* a single In adatom on Ir(111): r²SCAN+rVV10 d(ad–Ir), shortest, most stable site 2.78 Å, vertical adatom height in the most favourable adsorption site, referenced to the clean surface's outermost atom 2.29 Å, Bader charge in the most favourable adsorption site 0.57 e, Hirshfeld spin moment (absolute value) of the adsorbed atom at its global-minimum adsorption site 0.00 Bohr magnetons, relative energy of the hcp site with respect to the fcc site -0.012 eV
* single Co adatom on one layer of pseudomorphic Ir on Rh(111): GGA-PBEsol (remark: the added element's arrangement is assumed) nearest-neighbor Ir distance at the saddle point of the minimum-barrier hop 2.29 Å, height above the topmost atom of the clean surface at the saddle point of the lowest-barrier hop 1.81 Å, Bader charge at the transition state of the lowest-barrier hop 0.39 e, absolute Hirshfeld spin moment of the adatom at the saddle point of the easiest hop 1.93 Bohr magnetons